Simulation summary

formula  system  method  remark  result
perovskite SrTiO3:Ga,Ta (1 Ga_Ti + 1 Ta_Ti per 8 f.u.)  lowest arrangement found, stress-free, space group R3, pseudocubic axes a ≤ b ≤ c  DFT-PBEsol  the same calculation in r2SCAN+rVV10 missed its lab check; functionals disagree on whether it's polar; the cell is polar, so this may be a frozen ferroelectric's response; omits the quantum motion that keeps real SrTiO3 non-polar  frequency of the soft mode polarized along a 55 cm^-1; polar soft-mode frequency ωSM along b 55 cm^-1; soft-mode frequency ωs in the c direction 55 cm^-1; soft-mode fraction of the ionic dielectric constant along a 0.11; relative contribution of the soft mode to the lattice dielectric constant along b 0.11; soft-mode fraction of the ionic dielectric tensor component ε_ion,cc 0.11
rutile-type TiO2  (110) film strained 50% of the way to the lattice of RhO2, space group Ima2, the ideal rutile cell's axes a ≤ b  r²SCAN+rVV10  this method missed its lab check; functionals disagree on how polar it is; r2SCAN+rVV10 missed a lab check of how strain shifts anatase's soft mode; undoped rutile TiO2 comes out much too soft  frequency of the soft mode polarized along a 106 cm^-1; polar soft-mode frequency ωSM along b 106 cm^-1; soft-mode frequency ωs in the c direction 23 cm^-1; soft-mode fraction of the ionic dielectric constant along a 0.52; relative contribution of the soft mode to the lattice dielectric constant along b 0.52; soft-mode fraction of the ionic dielectric tensor component ε_ion,cc 0.94
8-formula-unit anatase TiO2 supercell with 2 Hf substituted for Ti  SG P-1, 1 SQS cell, unstressed, ideal-anatase axes a ≤ b  DFT-PBEsol  the same calculation in r2SCAN+rVV10 missed its lab check; functionals give different space groups  frequency of the soft mode polarized along a 89 cm^-1; polar soft-mode frequency ωSM along b 53 cm^-1; soft-mode frequency ωs in the c direction 300 cm^-1; soft-mode fraction of the ionic dielectric constant along a 0.65; relative contribution of the soft mode to the lattice dielectric constant along b 0.13; soft-mode fraction of the ionic dielectric tensor component ε_ion,cc 0.54
anatase cell of 16 TiO2 units with 1 Al and 1 P occupying Ti positions  most favorable arrangement found, P1 symmetry, no external stress, a ≤ b in the ideal anatase frame  DFT (LDA)  the same calculation in r2SCAN+rVV10 missed its lab check; the cell is polar, so this may be a frozen ferroelectric's response; one mode may be slightly unstable  frequency of the soft mode polarized along a 449 cm^-1; polar soft-mode frequency ωSM along b 252 cm^-1; soft-mode frequency ωs in the c direction 355 cm^-1; soft-mode fraction of the ionic dielectric constant along a 0.14; relative contribution of the soft mode to the lattice dielectric constant along b 0.28; soft-mode fraction of the ionic dielectric tensor component ε_ion,cc 0.34
RP-phase Sr2TiO4 with 2 Zr_Ti per 4 f.u.  lowest arrangement found, stress-free, space group P21/c, the ideal Ruddlesden-Popper cell's axes a ≤ b  DFT (LDA)  the same calculation in r2SCAN+rVV10 missed its lab check  frequency of the soft mode polarized along a 148 cm^-1; polar soft-mode frequency ωSM along b 148 cm^-1; soft-mode frequency ωs in the c direction 202 cm^-1; soft-mode fraction of the ionic dielectric constant along a 0.13; relative contribution of the soft mode to the lattice dielectric constant along b 0.13; soft-mode fraction of the ionic dielectric tensor component ε_ion,cc 0.20
RP-structured Ca2SnO4  stress-free, space group Pbca, the ideal Ruddlesden-Popper cell's axes a ≤ b  DFT (LDA)  the same calculation in r2SCAN+rVV10 missed its lab check  frequency of the soft mode polarized along a 308 cm^-1; polar soft-mode frequency ωSM along b 308 cm^-1; soft-mode frequency ωs in the c direction 204 cm^-1; soft-mode fraction of the ionic dielectric constant along a 0.28; relative contribution of the soft mode to the lattice dielectric constant along b 0.28; soft-mode fraction of the ionic dielectric tensor component ε_ion,cc 0.31
anatase TiO2 supercell of 12 formula units with 2 Ti replaced by Bi and 1 O vacancy  most favorable arrangement found, P1 symmetry, no external stress, a ≤ b in the ideal anatase frame  r²SCAN+rVV10  this method missed its lab check; the anatase cell is partly reconstructed  frequency of the soft mode polarized along a 266 cm^-1; polar soft-mode frequency ωSM along b 465 cm^-1; soft-mode frequency ωs in the c direction 272 cm^-1; soft-mode fraction of the ionic dielectric constant along a 0.13; relative contribution of the soft mode to the lattice dielectric constant along b 0.14; soft-mode fraction of the ionic dielectric tensor component ε_ion,cc 0.10
perovskite BaSnO3  (001) film at +3% biaxial strain, space group Fmmm, pseudocubic axes a ≤ b  DFT-PBEsol  the same calculation in r2SCAN+rVV10 missed its lab check; its symmetry isn't settled; r2SCAN+rVV10 missed a lab check of how strain shifts anatase's soft mode  frequency of the soft mode polarized along a 120 cm^-1; polar soft-mode frequency ωSM along b 114 cm^-1; soft-mode frequency ωs in the c direction 113 cm^-1
Al/F co-substituted rutile TiO2 (1 Ti-site Al and 1 O-site F per 8 f.u.)  (101) epilayer commensurately strained on IrO2, most stable atomic arrangement identified, sp. gr. P1, crystallographic axes of ideal rutile  DFT-PBEsol  the same calculation in r2SCAN+rVV10 missed its lab check; for one orientation of the dopants; r2SCAN+rVV10 missed a lab check of how strain shifts anatase's soft mode; undoped rutile TiO2 comes out much too soft  frequency of the soft mode polarized along a 95 cm^-1; polar soft-mode frequency ωSM along b 110 cm^-1; soft-mode frequency ωs in the c direction 107 cm^-1; soft-mode fraction of the ionic dielectric constant along a 0.15; relative contribution of the soft mode to the lattice dielectric constant along b 0.10; soft-mode fraction of the ionic dielectric tensor component ε_ion,cc 0.64
rutile-type TiO2  (111) epilayer, strain = 25% of the pseudomorphic value on SnO2, SG C2/c, ideal rutile axes a ≤ b  DFT (LDA)  the same calculation in r2SCAN+rVV10 missed its lab check; its symmetry isn't settled; r2SCAN+rVV10 missed a lab check of how strain shifts anatase's soft mode; undoped rutile TiO2 comes out much too soft  frequency of the soft mode polarized along a 57 cm^-1; polar soft-mode frequency ωSM along b 57 cm^-1; soft-mode frequency ωs in the c direction 57 cm^-1; soft-mode fraction of the ionic dielectric constant along a 0.45; relative contribution of the soft mode to the lattice dielectric constant along b 0.45; soft-mode fraction of the ionic dielectric tensor component ε_ion,cc 0.83
anatase cell of 16 TiO2 units with 2 Ga and 1 Mo occupying Ti positions  most stable of the configurations tested, unstressed P-4m2 structure, axes as in ideal anatase with a ≤ b  r²SCAN+rVV10  this method missed its lab check  frequency of the soft mode polarized along a 255 cm^-1; polar soft-mode frequency ωSM along b 255 cm^-1; soft-mode frequency ωs in the c direction 328 cm^-1; soft-mode fraction of the ionic dielectric constant along a 0.54; relative contribution of the soft mode to the lattice dielectric constant along b 0.54; soft-mode fraction of the ionic dielectric tensor component ε_ion,cc 0.52
rutile cell of 8 TiO2 formula units with 1 Ti replaced with Ba and 2 H inserted interstitially  most stable configuration found, cell and ions fully relaxed, Cm symmetry, ideal rutile axes (a ≤ b)  DFT-PBEsol  the same calculation in r2SCAN+rVV10 missed its lab check; the rutile cell is partly reconstructed; undoped rutile TiO2 comes out much too soft  frequency of the soft mode polarized along a 204 cm^-1; polar soft-mode frequency ωSM along b 91 cm^-1; soft-mode frequency ωs in the c direction 153 cm^-1; soft-mode fraction of the ionic dielectric constant along a 0.11; relative contribution of the soft mode to the lattice dielectric constant along b 0.11; soft-mode fraction of the ionic dielectric tensor component ε_ion,cc 0.13
periodic (110) heterostructure of alternating SrTiO3 and BaZrO3 perovskite layers  3 and 1 cation planes in turn, stress-free, space group Pmc21, pseudocubic axes a ≤ b  DFT (LDA)  the same calculation in r2SCAN+rVV10 missed its lab check; the cell is polar, so this may be a frozen ferroelectric's response; its symmetry isn't settled; omits the quantum motion that keeps real SrTiO3 non-polar  frequency of the soft mode polarized along a 42 cm^-1; polar soft-mode frequency ωSM along b 42 cm^-1; soft-mode frequency ωs in the c direction 149 cm^-1; soft-mode fraction of the ionic dielectric constant along a 0.35; relative contribution of the soft mode to the lattice dielectric constant along b 0.35; soft-mode fraction of the ionic dielectric tensor component ε_ion,cc 0.28
La/F co-substituted anatase TiO2 with 2 La on the Ti sublattice and 2 F on the O sublattice per 8 f.u.  most stable of the configurations tested, unstressed P-1 structure, axes as in ideal anatase with a ≤ b  DFT-PBEsol  the same calculation in r2SCAN+rVV10 missed its lab check; the anatase cell is partly reconstructed  frequency of the soft mode polarized along a 39 cm^-1; polar soft-mode frequency ωSM along b 79 cm^-1; soft-mode frequency ωs in the c direction 39 cm^-1; soft-mode fraction of the ionic dielectric constant along a 0.12; relative contribution of the soft mode to the lattice dielectric constant along b 0.38; soft-mode fraction of the ionic dielectric tensor component ε_ion,cc 0.12
perovskite CaTiO3 containing 1 Ca vacancy and 2 interstitial H per 8 formula units  zero-stress geometry in P1, lowest-energy atomic arrangement found, axes chosen so that apc ≤ bpc ≤ cpc  r²SCAN+rVV10  this method missed its lab check; the cell is polar, so this may be a frozen ferroelectric's response  frequency of the soft mode polarized along a 99 cm^-1; polar soft-mode frequency ωSM along b 117 cm^-1; soft-mode frequency ωs in the c direction 223 cm^-1; soft-mode fraction of the ionic dielectric constant along a 0.28; relative contribution of the soft mode to the lattice dielectric constant along b 0.14; soft-mode fraction of the ionic dielectric tensor component ε_ion,cc 0.13
Ge-substituted rutile TiO2 (6 Ge_Ti per 8-f.u. cell)  a single stress-free quasirandom cell of Imm2 symmetry, ideal rutile axes ordered so that a ≤ b  DFT (LDA)  the same calculation in r2SCAN+rVV10 missed its lab check; undoped rutile TiO2 comes out much too soft  frequency of the soft mode polarized along a 45 cm^-1; polar soft-mode frequency ωSM along b 45 cm^-1; soft-mode frequency ωs in the c direction 427 cm^-1; soft-mode fraction of the ionic dielectric constant along a 0.71; relative contribution of the soft mode to the lattice dielectric constant along b 0.71; soft-mode fraction of the ionic dielectric tensor component ε_ion,cc 0.90
RP-structured Sr5Ti4O13  (001) film at +0.5% biaxial strain, space group Cc, the ideal Ruddlesden-Popper cell's axes a ≤ b  DFT-PBEsol  the same calculation in r2SCAN+rVV10 missed its lab check; functionals disagree on whether it's polar; the cell is polar, so this may be a frozen ferroelectric's response; r2SCAN+rVV10 missed a lab check of how strain shifts anatase's soft mode  frequency of the soft mode polarized along a 37 cm^-1; polar soft-mode frequency ωSM along b 37 cm^-1; soft-mode frequency ωs in the c direction 169 cm^-1; soft-mode fraction of the ionic dielectric constant along a 0.12; relative contribution of the soft mode to the lattice dielectric constant along b 0.12; soft-mode fraction of the ionic dielectric tensor component ε_ion,cc 0.10
anatase cell of 8 TiO2 units with 1 Y and 1 V occupying Ti positions  most stable configuration found, fully relaxed cell, Cm symmetry, parent anatase axes a ≤ b  r²SCAN+rVV10  this method missed its lab check; functionals give different space groups; the cell is polar, so this may be a frozen ferroelectric's response  frequency of the soft mode polarized along a 37 cm^-1; polar soft-mode frequency ωSM along b 106 cm^-1; soft-mode frequency ωs in the c direction 185 cm^-1; soft-mode fraction of the ionic dielectric constant along a 0.85; relative contribution of the soft mode to the lattice dielectric constant along b 0.17; soft-mode fraction of the ionic dielectric tensor component ε_ion,cc 0.30
perovskite polymorph of CdZrO3  relaxed to zero stress, R3c symmetry, referred to the pseudocubic cell with a ≤ b ≤ c  r²SCAN+rVV10  this method missed its lab check  frequency of the soft mode polarized along a 116 cm^-1; polar soft-mode frequency ωSM along b 116 cm^-1; soft-mode frequency ωs in the c direction 116 cm^-1; soft-mode fraction of the ionic dielectric constant along a 0.10; relative contribution of the soft mode to the lattice dielectric constant along b 0.10; soft-mode fraction of the ionic dielectric tensor component ε_ion,cc 0.11
(Ca, H) co-doped anatase TiO2 (1 Ca_Ti + 2 H_i in 16 f.u.)  most favorable arrangement found, C2 symmetry, no external stress, a ≤ b in the ideal anatase frame  DFT-PBEsol  the same calculation in r2SCAN+rVV10 missed its lab check  frequency of the soft mode polarized along a 251 cm^-1; polar soft-mode frequency ωSM along b 251 cm^-1; soft-mode frequency ωs in the c direction 300 cm^-1; soft-mode fraction of the ionic dielectric constant along a 0.14; relative contribution of the soft mode to the lattice dielectric constant along b 0.14; soft-mode fraction of the ionic dielectric tensor component ε_ion,cc 0.20
perovskite LaAlO3  (001) film at -2% biaxial strain, space group I4/mcm, pseudocubic axes a ≤ b  r²SCAN+rVV10  this method missed its lab check; r2SCAN+rVV10 missed a lab check of how strain shifts anatase's soft mode  frequency of the soft mode polarized along a 196 cm^-1; polar soft-mode frequency ωSM along b 196 cm^-1; soft-mode frequency ωs in the c direction 189 cm^-1; soft-mode fraction of the ionic dielectric constant along a 0.76; relative contribution of the soft mode to the lattice dielectric constant along b 0.76; soft-mode fraction of the ionic dielectric tensor component ε_ion,cc 0.78
rutile TiO2 supercell (8 formula units) with 1 Sc and 1 Sb substituting for Ti atoms  minimum-energy configuration among those sampled, fully optimized, C2/m symmetry, axes as in undistorted rutile, ordered a ≤ b  r²SCAN+rVV10  this method missed its lab check; undoped rutile TiO2 comes out much too soft  frequency of the soft mode polarized along a 119 cm^-1; polar soft-mode frequency ωSM along b 119 cm^-1; soft-mode frequency ωs in the c direction 80 cm^-1; soft-mode fraction of the ionic dielectric constant along a 0.25; relative contribution of the soft mode to the lattice dielectric constant along b 0.25; soft-mode fraction of the ionic dielectric tensor component ε_ion,cc 0.83
a (111) superlattice of perovskite SrTiO3 and CaTiO3  3 and 1 cation planes in turn, stress-free, space group P1, pseudocubic axes a ≤ b ≤ c  r²SCAN+rVV10  this method missed its lab check; functionals disagree on how polar it is; the cell is polar, so this may be a frozen ferroelectric's response; omits the quantum motion that keeps real SrTiO3 non-polar  frequency of the soft mode polarized along a 45 cm^-1; polar soft-mode frequency ωSM along b 45 cm^-1; soft-mode frequency ωs in the c direction 42 cm^-1; soft-mode fraction of the ionic dielectric constant along a 0.20; relative contribution of the soft mode to the lattice dielectric constant along b 0.22; soft-mode fraction of the ionic dielectric tensor component ε_ion,cc 0.34
TiO2 (structure type: anatase)  (001) film clamped to the lattice of LaNiO3, space group I41/amd, the ideal anatase cell's axes a ≤ b  DFT-PBEsol  the same calculation in r2SCAN+rVV10 missed its lab check; r2SCAN+rVV10 missed a lab check of how strain shifts anatase's soft mode  frequency of the soft mode polarized along a 209 cm^-1; polar soft-mode frequency ωSM along b 209 cm^-1; soft-mode frequency ωs in the c direction 331 cm^-1; soft-mode fraction of the ionic dielectric constant along a 0.88; relative contribution of the soft mode to the lattice dielectric constant along b 0.88; soft-mode fraction of the ionic dielectric tensor component ε_ion,cc 1
periodic (001) heterostructure of alternating SrTiO3 and BaTiO3 perovskite layers  2 and 2 cation planes in turn, stress-free, space group Cm, pseudocubic axes a ≤ b  DFT (LDA)  the same calculation in r2SCAN+rVV10 missed its lab check; the cell is polar, so this may be a frozen ferroelectric's response; its symmetry isn't settled; omits the quantum motion that keeps real SrTiO3 non-polar  frequency of the soft mode polarized along a 97 cm^-1; polar soft-mode frequency ωSM along b 97 cm^-1; soft-mode frequency ωs in the c direction 102 cm^-1; soft-mode fraction of the ionic dielectric constant along a 0.49; relative contribution of the soft mode to the lattice dielectric constant along b 0.49; soft-mode fraction of the ionic dielectric tensor component ε_ion,cc 0.58
8-formula-unit anatase TiO2 supercell with 1 Hf substituted for Ti  (001) film at +2% biaxial strain, space group P2, the ideal anatase cell's axes a ≤ b  DFT (LDA)  the same calculation in r2SCAN+rVV10 missed its lab check; the cell is polar, so this may be a frozen ferroelectric's response; r2SCAN+rVV10 missed a lab check of how strain shifts anatase's soft mode  frequency of the soft mode polarized along a 100 cm^-1; polar soft-mode frequency ωSM along b 100 cm^-1; soft-mode frequency ωs in the c direction 100 cm^-1; soft-mode fraction of the ionic dielectric constant along a 0.15; relative contribution of the soft mode to the lattice dielectric constant along b 0.15; soft-mode fraction of the ionic dielectric tensor component ε_ion,cc 0.11
Be-alloyed rock-salt MgO containing 2 Be in place of Mg per 16 formula units  one quasi-random cell, (111) film clamped to the lattice of VN, space group P1, pseudocubic axes a ≤ b ≤ c  DFT-PBEsol  the same calculation in r2SCAN+rVV10 missed its lab check; r2SCAN+rVV10 missed a lab check of how strain shifts anatase's soft mode  frequency of the soft mode polarized along a 483 cm^-1; polar soft-mode frequency ωSM along b 478 cm^-1; soft-mode frequency ωs in the c direction 393 cm^-1; soft-mode fraction of the ionic dielectric constant along a 0.13; relative contribution of the soft mode to the lattice dielectric constant along b 0.12; soft-mode fraction of the ionic dielectric tensor component ε_ion,cc 0.11
RP-structured Sr3Hf2O7  (001) film at +2% biaxial strain, space group Cmc21, the ideal Ruddlesden-Popper cell's axes a ≤ b  DFT-PBEsol  the same calculation in r2SCAN+rVV10 missed its lab check; the cell is polar, so this may be a frozen ferroelectric's response; r2SCAN+rVV10 missed a lab check of how strain shifts anatase's soft mode  frequency of the soft mode polarized along a 90 cm^-1; polar soft-mode frequency ωSM along b 90 cm^-1; soft-mode frequency ωs in the c direction 139 cm^-1; soft-mode fraction of the ionic dielectric constant along a 0.15; relative contribution of the soft mode to the lattice dielectric constant along b 0.15; soft-mode fraction of the ionic dielectric tensor component ε_ion,cc 0.23
perovskite-type CaTiO3 with 2 La and 1 vacancy, both on the Ca sublattice, per 8 formula units  lowest arrangement found, stress-free, space group Pmm2, pseudocubic axes a ≤ b ≤ c  DFT-PBEsol  the same calculation in r2SCAN+rVV10 missed its lab check; the perovskite cell's tilts and polarity may come from its cation order; the cell is polar, so this may be a frozen ferroelectric's response  frequency of the soft mode polarized along a 56 cm^-1; polar soft-mode frequency ωSM along b 114 cm^-1; soft-mode frequency ωs in the c direction 87 cm^-1; soft-mode fraction of the ionic dielectric constant along a 0.63; relative contribution of the soft mode to the lattice dielectric constant along b 0.26; soft-mode fraction of the ionic dielectric tensor component ε_ion,cc 0.32
RP-structured Ca4Ti3O10  P21/c symmetry, relaxed to zero stress, a ≤ b along the ideal RP parent axes  DFT-PBEsol  the same calculation in r2SCAN+rVV10 missed its lab check; the Ruddlesden-Popper cell can't hold tilts that may lower it  frequency of the soft mode polarized along a 61 cm^-1; polar soft-mode frequency ωSM along b 61 cm^-1; soft-mode frequency ωs in the c direction 199 cm^-1; soft-mode fraction of the ionic dielectric constant along a 0.41; relative contribution of the soft mode to the lattice dielectric constant along b 0.41; soft-mode fraction of the ionic dielectric tensor component ε_ion,cc 0.12
rutile-type TiO2  (001) film strained 25% of the way to the lattice of MoO2, space group I212121, the ideal rutile cell's axes a ≤ b  r²SCAN+rVV10  this method missed its lab check; its symmetry isn't settled; r2SCAN+rVV10 missed a lab check of how strain shifts anatase's soft mode; undoped rutile TiO2 comes out much too soft  frequency of the soft mode polarized along a 99 cm^-1; polar soft-mode frequency ωSM along b 99 cm^-1; soft-mode frequency ωs in the c direction 115 cm^-1; soft-mode fraction of the ionic dielectric constant along a 0.17; relative contribution of the soft mode to the lattice dielectric constant along b 0.17; soft-mode fraction of the ionic dielectric tensor component ε_ion,cc 0.98
Zr-substituted rutile TiO2 (1 Zr_Ti per 8-f.u. cell)  (110) film at +2% biaxial strain, space group Cm, the ideal rutile cell's axes a ≤ b  DFT (LDA)  the same calculation in r2SCAN+rVV10 missed its lab check; functionals disagree on how polar it is; for one orientation of the dopants; the cell is polar, so this may be a frozen ferroelectric's response; its symmetry isn't settled; r2SCAN+rVV10 missed a lab check of how strain shifts anatase's soft mode; undoped rutile TiO2 comes out much too soft  frequency of the soft mode polarized along a 17 cm^-1; polar soft-mode frequency ωSM along b 17 cm^-1; soft-mode frequency ωs in the c direction 17 cm^-1; soft-mode fraction of the ionic dielectric constant along a 0.79; relative contribution of the soft mode to the lattice dielectric constant along b 0.79; soft-mode fraction of the ionic dielectric tensor component ε_ion,cc 0.88